Ta3NbV (C2/m) | DFT-LDA | density of states within about 0.4 eV of the Fermi energy: 1.422 states/eV per atom
Fe5PtPdNi3 (Amm2) | BLYP | density of states within about 0.2 eV of the Fermi energy: 0.589 states/eV per atom | degree of spin polarisation around EF: -48.00 % | maximum atom-resolved spin moment: 2.741 μ_B
CaBi2O4(110) surface (C2/m), 13.3 Å film | HSE | computed minimum direct band gap: 3.162 eV
TaRu5Si4 (P4/mmm), (110) surface, 6.2 Å film | r²SCAN | mean distance to the closest neighbouring atom: 2.508 Å | film thickness measured between the outermost atomic centers: 4.596 Å | shortest nearest-neighbor distance: 2.451 Å
Ti3CAsN (P-3m1) | GGA-PBEsol | density of states within about 0.4 eV of the Fermi energy: 0.397 states/eV per atom
HfNi4Al3 (R-3m), Ge_Al (8-fold site), 1 in 12 | HSE (remark: doubtful: it includes the strain energy of another functional's geometry) | substitutional energy: 1.09 eV
La2Sc2BiSb (I4mm) | GGA-PBEsol | density of states within about 0.2 eV of the Fermi energy: 1.470 states/eV per atom | polycrystalline shear modulus in the Voigt-Reuss-Hill approximation: 30.98 GPa | aggregate Young's modulus Y (VRH): 80.25 GPa | stiffness matrix element C11: 96.70 GPa | stiffness matrix element C12: 52.37 GPa | stiffness matrix element C13: 42.25 GPa
CaCu2Zn3 (P6/mmm), neutral V_Cu, 36-atom cell | WC | density of states within about 0.4 eV of the Fermi energy: 0.444 states/eV per atom
MgCdZn3Te5 (R3m) | AM05 | direction-averaged hole mass mh (harmonic mean): 0.279 mₑ
Pd2SeS3 (Pc), neutral V_Pd (site 2 of 2), 24-atom cell, from the pure elements | SCAN (remark: doubtful: it includes the strain energy of another functional's geometry) | E_f: 1.96 eV
GaAlS3 (Pnma), neutral Li_i, 40-atom cell, from the pure elements | HSE (remark: doubtful: it includes the strain energy of another functional's geometry) | E_f: -0.02 eV
CaPt3Al2 (P6/mmm) | HSE | bulk elastic modulus: 144 GPa
hexagonal GeO2, Li_Ge, 1 in 9 | HSE | substitutional energy: 7.07 eV
NaBiF6 (R-3), neutral F_i, 32-atom cell, from the pure elements | DFT-LDA (remark: doubtful: it includes the strain energy of another functional's geometry) | E_f: 0.74 eV
AgP2VS6, Mg_P in a sheet, 1 in 4 | GGA-PBEsol (remark: not the ground state) | computed energy of the lowest unoccupied state relative to the highest occupied state: 0.086 eV
Hf2RuZn (P4/mmm), neutral Hf vacancy, 32-atom cell | r2SCAN+SOC | density of states within about 0.4 eV of the Fermi energy: 0.437 states/eV per atom
Ga2Al3As3Sb2 (I-4m2) | GGA-PBEsol | electron effective mass: 0.07 mₑ
Mg3Ga (P-6m2) | OFR2 (remark: doubtful) | average band velocity magnitude at EF: 9.290 10⁵ m/s
CaGe2O5 (P-1), Cr_Ca, 1 in 4 | OFR2 | computed maximum gap around the Fermi energy: 1.271 eV | computed energy of the lowest unoccupied state relative to the highest occupied state: 0.262 eV
BiF2Cl(001) surface (Cmcm), 10.8 Å film | r²SCAN | VBM depth below vacuum: 8.24 eV
VNbO4(110) surface (C2/m), 7.3 Å film | r²SCAN | conduction band minimum below the vacuum level: 4.27 eV
Mg2Cd4SSe5 (Pm), neutral V_Se (site 5 of 5), 48-atom cell, from the pure elements | GGA-PBEsol | E_f: 3.30 eV
MgSc2In(110) surface (Pmmm), 10.3 Å film | r2SCAN+SOC | electron work function: 3.89 eV
Pd4Au5, (100) slab, about 8 Å thick ({110} on the underlying cubic axes), with Zn for the outermost Au | r²SCAN | density of states within about 0.2 eV of the Fermi energy: 0.465 states/eV per atom
ZrTeS4, Sb substituting for Te in a sheet, 1 in 6 | HSE | computed maximum gap around the Fermi energy: 1.344 eV | computed energy of the lowest unoccupied state relative to the highest occupied state: 0.000 eV
HfNbTi3C5 (I4mm) | MVS | density of states within about 0.4 eV of the Fermi energy: 0.198 states/eV per atom
Y3AsTe2 (P-3m1), neutral V_As, 54-atom cell | r²SCAN | average outward displacement of the defect's nearest neighbors: 0.013 Å | largest host-atom relaxation distance: 0.028 Å
PdCoO2 delafossite, Bi_Co, 14.3% Bi | r²SCAN | unit cell dimension a: 2.911 Å | cell parameter along the c axis: 17.99 Å | doped-site bond distance d_avg, averaged over the 6 nearest neighbours: 2.203 Å | ΔV_atom/V_atom: 7.574 %
Pd12GaSb3 (P4/mmm), neutral Pd_Sb (site 2 of 2), 32-atom cell, from the pure elements | N12 (remark: doubtful: it includes the strain energy of another functional's geometry) | E_f: 1.54 eV
ScSeS (P21) | r2SCAN+D3(BJ)-ATM (remark: doubtful: it includes the strain energy of another functional's geometry) | E_form: -1.74 eV atom⁻¹
Hf6PdAs2 (P31m), Zr_Hf (4-fold site), 1 in 18 | r²SCAN | unit cell dimension a: 7.499 Å | cell parameter along the c axis: 3.588 Å | doped-site bond distance d_avg, averaged over the 4 nearest neighbours: 2.744 Å | ΔV_atom/V_atom: 0.244 %
MgCd2HgSe4 (I-42m) | PET-OMat-S (machine-learned potential) | bulk elastic modulus: 44 GPa